With r²SCAN, we obtain for an O atom (bonded to 1 In, 1 Ga and 1 Zn; 3.56 Å from the defect) at interstitial H (charge -1; as H on metal; nearest metals Ga at 1.6 Å, In at 2.6 Å, Zn at 2.7 Å, In at 3.4 Å and Ga at 3.6 Å) in low-density amorphous structure of InGaZnO4 at 4.75 grams per cubic centimetre (remark: such values missed their lab check; a learned potential made the glass; usually not the lowest form at this charge) a ¹⁷O quadrupolar coupling constant C_Q of 6.18 MHz and an asymmetry parameter η of the electric field gradient tensor of 0.36.